DFT results

1. Y3InN [Pm-3m]: r²SCAN bulk modulus K 92 GPa